We ran HSE06 hybrid DFT on Hf2ZrPd4Ge2Si2 (Immm) and found that its calculated bandgap is 0.00 eV.
When BeZn3Se4 (P-43m) is calculated with HSE06 hybrid DFT, the calculated bandgap is 2.92 eV.
We ran M05-2X on lithium aluminum oxide (P63/mmc) (at 8 GPa) and found that its calculated bandgap is 8.92 eV.
When ordered Hf0.75Ti0.25O2 (R-3m) is calculated with TASK, the calculated bandgap is 2.66 eV.